First-principles data

With HSE06, we obtain for HPaS2 in R3m a calculated electronic band gap of 2.30 eV. With HSE06, we obtain for Cs3CuK2P2 in R-3m a calculated electronic band gap of 2.10 eV. With HSE06, we obtain for Mg5P8 in C2/m a calculated electronic band gap of 1.16 eV. With HSE06, we obtain for C2H3CuN4S in P2_1/c a calculated electronic band gap of 3.52 eV.